Simulation summary

At the r2SCAN meta-GGA level, InGa4Al in C2/m shows a volume-normalised absorption cross-section of a small spherical particle in water over 400–700 nm of 3.8 μm²/μm³ and a volume-normalised absorption cross-section of a small spherical particle in water over 700–1350 nm of 1.3 μm²/μm³.